| compound | space group | case | theory | remark | result |
|---|---|---|---|---|---|
| clean Rh(111) | - | ordered monolayer of the sulfonic acid C4H10O3S (R-SO3H → RSO3* + ½ H2, R = butyl), surface density 4.6 molecules per nm², 2 in each cell | BEEF-vdW on rev-vdW-DF2 geometries | this kind of calculation missed its lab check; such changes were mostly too negative | change in work function on coating -1.15 eV |
| indium zinc oxide (amorphous, 1 In per 3 Zn) | - | O atom (bonded to 1 In and 3 Zn; 2.86 Å from the defect) at an O vacancy with one H 3.2 Å away (charge -1; as H on metal; the missing O was bonded to 4 Zn; the metals nearest to the vacant site are Zn at 1.5 Å, Zn at 1.6 Å, Zn at 2.0 Å, Zn at 2.7 Å and Zn at 3.2 Å) | r2SCAN meta-GGA | such values missed their lab check; a learned potential made the glass; it may ionize in a larger cell; metals trap two of the electrons, and in HSE06 such forms are almost never as stable as charge +1 | quadrupole coupling C_Q of ¹⁷O 1.47 MHz; field-gradient asymmetry η 0.37 |
| SiH2CH3 adsorbed on Ni/Si-terminated NiSi(111) precovered with 5.2 CH3 per nm² | - | 1.16 nm² cell | rev-vdW-DF2 | - | shortest bond from adsorbate Si to surface Si 2.33 Å; shortest bond from adsorbate Si to surface Ni 2.35 Å; shortest bond from adsorbate H to surface Ni 1.61 Å; C-H bond length within the adsorbate 1.10 Å; C-Si bond length within the adsorbate 1.89 Å; longest Si-H bond length within the adsorbate 1.62 Å |
| (V, N) co-doped rutile TiO$_{2}$ with 1 V replacing Ti and 1 N replacing O in 16 formula units | - | minimum-energy configuration among those examined, no residual stress, sp. gr. Cm, rutile parent-cell axes (a ≤ b) | r2SCAN+rVV10 | this method missed its lab check; the cell is polar, so this may be a frozen ferroelectric's response; undoped rutile TiO2 comes out much too soft | soft-mode frequency along a 61 cm-1; soft-mode frequency along b 61 cm-1; soft-mode frequency along c 78 cm-1; soft-mode share of the ionic permittivity along a 0.26; soft-mode share of the ionic permittivity along b 0.26; soft-mode share of the ionic permittivity along c 0.20 |
| reaction Ta(HN(CH3)2)(N(CH3)2)3N* → Ta(N(CH3)2)3N* + HN(CH3)2* on N-terminated ε-TaN(10-11) | - | - | harmonic transition-state theory on optB88-vdW//rev-vdW-DF2 | the same calculation in rev-vdW-DF2 missed its lab check on barriers | log10 of the forward rate constant in s⁻¹ (200 °C) 12.0; log10 of the forward rate constant in s⁻¹ (300 °C) 12.3; log10 of the forward rate constant in s⁻¹ (400 °C) 12.5; log10 of the backward rate constant in s⁻¹ (300 °C, per site at unit coverages) -5.3 |
| clean Al(111) | - | C atom (bonded to 3 H and N; one of 8 alike) of intact adsorbed Ti(NMe2)4, at a coverage of 0.91/nm² | r2SCAN ΔSCF on r2SCAN+rVV10 geometries | its lab check passed, but had no case like this; partly dissociated, with a bond stretched by over 18% | core-level C 1s binding energy (from the Fermi level, calibrated to one measured line) 285.80 eV |
| aminated monoclinic HfO$_{2}$(001) with 3.8 × 10¹⁴ cm⁻² bridging NH$_{2}$ and 3.8 × 10¹⁴ cm⁻² bridging OH | - | C atom (bonded to H and 2 O) of intact adsorbed HCOOH, at a coverage of 0.95/nm² | r2SCAN ΔSCF on r2SCAN+rVV10 geometries | its lab check passed, but had no case like this; the surface is metastable, as it has a lower form; at best metastable, as a reacted form is lower; less sure, as electrons probably drifted into a level that the hole pulls down | core-level C 1s binding energy (from the vacuum level of the adsorbate-free surface, calibrated to one measured line) 294.02 eV |
| Al$_{7}$InN$_{8}$ | Cm, no. 8 | Sr$_{In}$ defect, ordered phase of the alloy | HSE06 hybrid DFT | not checked against measurements | emission width at 300 K (electron capture at charge 0) 0.61 eV |
| InGaZnO4 | P2/m | W on In's site next to a vacancy of Ga, Ga and Zn ordered in rows, charge -1, spin 1/2, on the In site with 6 O at a mean 2.19 Å, about C1 symmetry | HSE06 hybrid DFT | sensitive to the k-mesh | net spin on all the Ga atoms 0.01 electrons; net spin on all the In atoms 0.03 electrons; net spin on all the O atoms 0.18 electrons; net spin on all the W atoms 0.78 electrons; net spin on all the Zn atoms 0.01 electrons |
| Cl dopant at the O site of amorphous Ga-Zn-O with cation ratio Ga:Zn = 5:1 | - | at an O site with original bond lengths of 1.81 and 1.92 Å (Ga–O) and 2.02 Å (Zn–O) | HISS | a learned potential made the glass; not checked against measurements; one site in one model | reaction energy of filling the O vacancy (negative if favourable) (from ½Cl2, charge 0 when empty and +1 when filled, Fermi level at the conduction band minimum) -0.42 eV; reaction energy of filling the O vacancy (negative if favourable) (from ½Cl2, charge +2 when empty and +1 when filled, Fermi level at the conduction band minimum) -2.64 eV |
| wurtzite ZnO | P6$_{3}$mc, no. 186 | Ag$_{Zn}$–V$_{Zn}$ center, charge 0, spin 1/2, about Cs symmetry, nucleus: Zn with 4 O at 1.94 to 2.01 Å, 2.01 Å from the atom with the most spin, mean of 2 alike | HSE06 hybrid DFT | - | quadrupole coupling eQVzz/h of ⁶⁷Zn 18.9 MHz; field-gradient asymmetry η 0.46; net spin on the atom (in its Voronoi cell) 0.003 electrons; net s spin on the atom (in its PAW sphere) -0.004 electrons; net p spin on the atom (in its PAW sphere) -0.007 electrons; net d spin on the atom (in its PAW sphere) 0.014 electrons |
| the reaction CHCCHC* → 2 CHC* on Ir(100) | - | - | rev-vdW-DF2 | not checked against measurements | reaction energy (each species adsorbed separately) -0.23 eV |